Computed values

formula, space group, case, method, remark, result
Al2As4Ca3, "C2/c, #15", "Tm_{Ca}, lattice site 4e (0, 0.1, 0.25), growth environment where the defect forms most readily", r2SCAN with HSE06 band edges, -, E_form at the VBM (q = +1) -0.17 eV; E_form at the VBM (q = 0) 1.42 eV; E_form at the VBM (q = -1) 3.36 eV
La2O5Zn2, "Pnma, #62", "V_{O}, Wyckoff position 8d at (0.21, 0.52, 0.29), chemical potential limit that minimizes the defect formation energy", r2SCAN with HSE06 band edges, further charges may be stable, defect formation enthalpy with the Fermi energy at midgap 1.14 eV